Calculated properties

At the MACE-MPA-0 (machine-learned potential) level, ordered HgS0.8Te0.2 (space group P3m1, No. 156) shows a G_Hill of 13.18 GPa, a polycrystalline Young's modulus (Hill) of 35.85 GPa, an elastic stiffness constant C11 of 60.08 GPa, an elastic stiffness constant C12 of 34.78 GPa, an elastic stiffness constant C13 of 30.84 GPa and an elastic stiffness constant C33 of 71.09 GPa. At the HSE06 level, TiMnRhPb (space group F-43m, No. 216) shows a G_Hill of 98.25 GPa, a polycrystalline Young's modulus (Hill) of 250.7 GPa, an elastic stiffness constant C11 of 297.9 GPa, an elastic stiffness constant C12 of 130.5 GPa, an elastic stiffness constant C44 of 109.4 GPa and a ν (Hill average) of 0.276. At the PET-OMAD-S (machine-learned potential) level, IrSbTe (space group P213, No. 198) shows a G_Hill of 75.76 GPa, a polycrystalline Young's modulus (Hill) of 189.5 GPa, an elastic stiffness constant C11 of 242.8 GPa, an elastic stiffness constant C12 of 68.87 GPa, an elastic stiffness constant C44 of 69.09 GPa and a ν (Hill average) of 0.251. According to PET-MAD-S 1.6 (machine-learned potential), ordered Sr0.5Ca0.5YAu2Zn2 (space group C2/m, No. 12) has a G_Hill of 23.65 GPa, a polycrystalline Young's modulus (Hill) of 62.51 GPa, a maximum zone-centre phonon frequency ω_max of the modelled cell of 181.2 1/cm, an energy of mixing ΔE_mix (reference states: SrYAu2Zn2 and CaYAu2Zn2, both in space group P-3m1) of 6.055 meV per atom, a ν (Hill average) of 0.322 and a speed of sound (longitudinal, polycrystalline) of 3.248 km/s. At the rigid-ion Morse (force field) level, BaSrZn2O4 (space group Pmn21) shows a G_Hill of 38.98 GPa, a polycrystalline Young's modulus (Hill) of 102.3 GPa, a maximum zone-centre phonon frequency ω_max of the modelled cell of 757.1 1/cm, an energy of mixing ΔE_mix (reference states: SrZnO2 and BaZnO2, both in space group Pnma) of 7.054 meV per atom, a ν (Hill average) of 0.312 and a speed of sound (longitudinal, polycrystalline) of 4.914 km/s. According to PET-MAD-S 1.6 (machine-learned potential), MgScIrPt (space group F-43m, No. 216) has a G_Hill of 28.38 GPa, a polycrystalline Young's modulus (Hill) of 80.05 GPa, an elastic stiffness constant C11 of 151.5 GPa, an elastic stiffness constant C12 of 147.9 GPa, an elastic stiffness constant C44 of 86.02 GPa and a ν (Hill average) of 0.410. At the MACE-MPA-0 (machine-learned potential) level, Rb2SrOsO6 (space group Fm-3m, No. 225) shows a G_Hill of 29.70 GPa, a polycrystalline Young's modulus (Hill) of 77.19 GPa, an elastic stiffness constant C11 of 131.4 GPa, an elastic stiffness constant C12 of 30.49 GPa, an elastic stiffness constant C44 of 20.52 GPa and a ν (Hill average) of 0.299. At the PET-OMat-S+D3(BJ) (machine-learned potential) level, CuAl3P2Te2 (space group P-4m2, No. 115) shows a G_Hill of 32.30 GPa, a polycrystalline Young's modulus (Hill) of 84.15 GPa, an elastic stiffness constant C11 of 121.5 GPa, an elastic stiffness constant C12 of 36.43 GPa, an elastic stiffness constant C13 of 55.97 GPa and an elastic stiffness constant C33 of 100.1 GPa.